{"formula": "CInN₂Ti₂", "sg": "Cm", "xc": "PET-OMat-S (machine-learned potential)", "enthalpy of formation [eV per atom]": -0.63}
{"formula": "Mg₂SSe", "sg": "R3m", "xc": "PBE+D3", "bulk modulus B_0 [GPa]": 53}
{"formula": "In2GaAlO6", "sg": "P-6m2", "case": "+0.8% uniaxial strain along [0001]", "xc": "PBEsol", "strain averaged over the two transverse directions [%]": -0.239}
{"formula": "BaO₆SrTi₂", "sg": "Fm3̄m", "xc": "r2SCAN", "remark": "doubtful", "hole effective mass m_h* harmonically averaged over directions [m_0]": 1.170}
{"formula": "CrGeTe₃", "case": "two-dimensional structure, -1.2% biaxial strain in its plane", "xc": "r2SCAN", "electron affinity [eV]": 4.53}
{"formula": "Al₂CO", "sg": "P6̄m2", "xc": "PBEsol", "enthalpy of formation [eV per atom]": -1.22}
{"formula": "GaNaO₄Si", "sg": "I2₁2₁2₁", "case": "at 3 GPa", "xc": "LDA", "hole effective mass m_h* harmonically averaged over directions [m_0]": 3.211}
{"formula": "IrS₄Ta", "sg": "Pmn2₁", "case": "-0.8% biaxial strain in the (001) plane", "xc": "HSE06@PBE", "remark": "doubtful: the step to a band edge, which was taken from another method's bands, may not hold here", "theoretical smallest direct gap [eV]": 1.062}